Simulation summary

DFT-r2SCAN gives Ti6Se7S2 (space group R-3) a bulk modulus of 34 GPa.
DFT-r2SCAN predicts that TiTaN3 (space group C2/m) has a formation energy of -1.38 eV/atom.